Calculated properties

Calculations on a surface Al atom (bonded to 5 O; 2.4 Å below the adsorbate-free surface's top heavy atom) beside intact adsorbed HfCl4 on bare amorphous Al2O3 (coverage 0.90 per nm²) with PBEsol ΔSCF on r²SCAN+rVV10 geometries (remark: its lab check passed, but had no case like this; one small patch, and a learned potential made the glass; its calibration, in a metal, may not carry over; at best metastable, as a reacted form is lower) yield a core-level Al 2p3/2 binding energy (from the vacuum level of the adsorbate-free surface, calibrated to one measured line) of 80.07 eV. Calculations on a surface Al atom (bonded to 3 N, and to Cl of the adsorbate; 1.8 Å below the adsorbate-free surface's top heavy atom) beside reacted SiCl4 (split into Cl3Si (on F) and Cl (on Al)) on AlN(0001), with three F for every four top Al atoms (coverage 1.00 per nm²) with PBEsol ΔSCF on r²SCAN+rVV10 geometries (remark: its lab check passed, but had no case like this; the slab has an unscreened polarization field; the slab's own field lowers the top's lines by roughly 0.55 eV against the substrate's; its calibration, in a metal, may not carry over; other products may be lower) yield a core-level Al 2p3/2 binding energy (from the vacuum level of the adsorbate-free surface, calibrated to one measured line) of 80.42 eV. Calculations on an Al atom (bonded to O and 2 C, and to Si of the surface) of intact adsorbed AlMe2(OiPr) on bare Si(100), with buckled dimers (p(2×2)) (coverage 0.85 per nm²) with PBEsol ΔSCF on r²SCAN+rVV10 geometries (remark: its lab check passed, but had no case like this; its calibration, in a metal, may not carry over; at best metastable, as a reacted form is lower) yield a core-level Al 2p3/2 binding energy (from the vacuum level of the adsorbate-free surface, calibrated to one measured line) of 77.73 eV. With r²SCAN ΔSCF on r²SCAN+rVV10 geometries, we obtain for an Al atom (bonded to O and 2 C, and to N of the surface) of intact adsorbed AlMe2(OiPr) on amorphous Si3N4 with NH2 and NH surface densities of 4.3 and 4.3 nm⁻², respectively (θ = 0.86 nm⁻²) (remark: its lab check passed, but had no case like this; one small patch, and a learned potential made the glass; the surface is metastable, as it has a lower form; its calibration, in a metal, may not carry over) a core-level Al 2p3/2 binding energy (from the vacuum level of the adsorbate-free surface, calibrated to one measured line) of 76.85 eV. With RPBE ΔSCF on r²SCAN+rVV10 geometries, we obtain for a surface Al atom (bonded to 6 Ru and 3 Al, and to C and W of the adsorbate; 0.1 Å below the adsorbate-free surface's top heavy atom) beside intact adsorbed W(CO)6 on bare RuAl(110) (coverage 1.00 per nm²) (remark: its lab check passed, but had no case like this; its calibration, in a metal, may not carry over; at best metastable, as a reacted form is lower) a core-level Al 2p3/2 binding energy (from the Fermi level, calibrated to one measured line) of 72.28 eV. Calculations on a surface Al atom (bonded to 9 Al, and to Mo of the adsorbate; 1.5 Å below the adsorbate-free surface's top heavy atom) beside the adsorbed product of the step MoCl4* → MoCl3* + Cl* (earlier: MoCl5 dissociates at its bond to Cl) on bare Al(111) (coverage 0.91 per nm²) with PBEsol ΔSCF on r²SCAN+rVV10 geometries (remark: its lab check passed, but had no case like this; the product may have lower forms) yield a core-level Al 2p3/2 binding energy (from the Fermi level, calibrated to one measured line) of 72.71 eV and a core-level Al 2p3/2 binding-energy shift (relative to the substrate's own line) of 0.06 eV. Calculations on an Al atom (in C4H10Al; bonded to 2 C, and to 2 Ni of the surface) of reacted AlEt3 (split into C4H10Al (on Ni) and C2H5 (on Si)) on bare NiSi(010), in the setting Pnma, whose b is the shortest axis (coverage 0.89 per nm²) with RPBE ΔSCF on r²SCAN+rVV10 geometries (remark: its lab check passed, but had no case like this; the thin slab distorts; the surface is metastable, as it has a lower form; its calibration, in a metal, may not carry over; other products may be lower) yield a core-level Al 2p3/2 binding energy (from the Fermi level, calibrated to one measured line) of 72.83 eV. Calculations on an Al atom (in C2H6Al; bonded to 2 C, and to 2 O of the surface) of reacted AlMe3 (split into C2H6Al (on O) and CH3 (on Si)) on dried a-SiO2 with strained, exposed Si atoms and 1.4 free OH groups per nm² (θ = 0.69 nm⁻²) with HSE06 ΔSCF on r²SCAN+rVV10 geometries (remark: its lab check passed, but had no case like this; one small patch, and a learned potential made the glass; the surface is metastable, as it has a lower form; its calibration, in a metal, may not carry over; other products may be lower) yield a core-level Al 2p3/2 binding energy (from the vacuum level of the adsorbate-free surface, calibrated to one measured line) of 79.02 eV. Calculations on an Al atom (in C5H13AlO; bonded to O and 2 C, and to Ge of the surface) of reacted AlMe2(OiPr) (inserted into a surface Ge-Si bond) on Si0.5Ge0.5(100)-(2×1), with one H on each dimer atom (coverage 0.82 per nm²) with PBEsol ΔSCF on r²SCAN+rVV10 geometries (remark: its lab check passed, but had no case like this; one random arrangement of the alloy; its calibration, in a metal, may not carry over; other products may be lower) yield a core-level Al 2p3/2 binding energy (from the vacuum level of the adsorbate-free surface, calibrated to one measured line) of 77.45 eV. Calculations on an Al atom (bonded to 2 C, and to 2 Ni of the surface) of intact adsorbed AlHMe2 on bare NiAl(110) (coverage 1.08 per nm²) with r²SCAN ΔSCF on r²SCAN+rVV10 geometries (remark: its lab check passed, but had no case like this; partly dissociated, with a bond stretched by over 18%; its calibration, in a metal, may not carry over) yield a core-level Al 2p3/2 binding energy (from the Fermi level, calibrated to one measured line) of 72.26 eV. Calculations on an Al atom (bonded to 3 O) of gaseous triethoxoaluminium (Al(OEt)3) (free molecule) with PBEsol ΔSCF on r²SCAN+rVV10 geometries (remark: its lab check passed, but lacked some of these elements; its calibration, in a metal, may not carry over) yield a core-level Al 2p3/2 binding energy (from the vacuum level, calibrated to one measured line) of 79.88 eV. With r²SCAN ΔSCF on r²SCAN+rVV10 geometries, we obtain for an Al atom (in C2H6Al; bonded to 2 C, and to 3 Mo of the surface) of the adsorbed product of the step AlMe3 → AlMe2* + Me* on bare Mo(110) surface (θ = 0.89 nm⁻²) (remark: its lab check passed, but had no case like this; its calibration, in a metal, may not carry over; the product may have lower forms) a core-level Al 2p3/2 binding energy (from the Fermi level, calibrated to one measured line) of 72.19 eV.